First-principles data

At the r²SCAN level, Cu1 Li1 Nb2 O6 (R3, rhombohedral) shows a formation energy from the elements of -2.44 eV/atom.

According to r²SCAN, La3 Sn7 (Cmmm, orthorhombic) has a formation energy from the elements of -0.67 eV/atom.